Simulation summary

Crystal  Space group  Theory  Root-mean-square displacement of Mg along one axis at 298 K by HSE06 [Å]  Mean frequency of Mg's vibrations by HSE06 [cm⁻¹]
LiMgFeO3  Imm2  harmonic phonons in HSE06 (as a correction to r2SCAN's, with PBEsol+U's Born charges)  0.066  349